| compound | system | functional | remark | result |
|---|---|---|---|---|
| In-Ga-O in the amorphous phase (In:Ga at. ratio 1:5) | Ga atom (bonded to 4 O; to 5 O without the defect; 2.40 Å from the defect) at an O vacancy (charge 0; the missing O was bonded to 4 Ga; nearest metals Ga at 1.9 Å, Ga at 1.9 Å, Ga at 2.4 Å, Ga at 2.8 Å and Ga at 3.1 Å) | r2SCAN meta-GGA | such values missed their lab check; a learned potential made the glass; includes a lasting rearrangement of the glass | nuclear quadrupole coupling constant C_Q of ⁷¹Ga -14.9 MHz; quadrupolar asymmetry parameter η_Q 0.82 |
| commensurately grown Si0.75Ge0.25 on the (001) surface of silicon | Si atom (bonded to 3 Si at 2.35 to 2.50 Å; 2.0 Å from the defect's centre; 7.6 Å into the Si0.75Ge0.25 from the other interface) at a Si vacancy (charge -1; spin moment 1 μB; 7.6 Å into the Si0.75Ge0.25 from the interface) in a stack | HSE06 hybrid DFT | one small model of the interface | ground-state intrinsic atomic orbital charge q_IAO of Si 0.00 e |